Q: What does SevenNet-l3i5 (machine-learned potential) give for HfTi2V2N5 in R3m ((0001)-plane biaxial strain: +1.6%, cell clamped out of plane)?
A: The energy relative to the unstrained cell is 10.77 meV/atom and the mean in-plane stress, positive in tension is 10.49 GPa.

Q: What does EAM (force field) give for TiMoAl4 in Amm2 (-2% biaxial strain in the (010) plane) (remark: doubtful: it relaxed to a cell whose proportions differ from the given one's by over 8%)?
A: The energy relative to the unstrained cell is 2.493 meV/atom and the mean in-plane stress, positive in tension is -1.209 GPa.

Q: What does SevenNet-0+D3(BJ) (machine-learned potential) give for Sr2HfTiO6 in Fm-3m (uniaxially strained by -2.4% along [001])?
A: The energy relative to the unstrained cell is 7.189 meV/atom and the uniaxial stress, positive in tension is -7.669 GPa.

Q: What does PET-MAD-S 1.6+D3(BJ) (machine-learned potential) give for YInN2 in Cm ((010)-plane biaxial strain: +3.6%, cell clamped out of plane)?
A: The energy relative to the unstrained cell is 40.34 meV/atom and the mean in-plane stress, positive in tension is 12.23 GPa.